With r²SCAN+rVV10, we obtain for HfAsSe (Immm) a compression modulus of 110 GPa.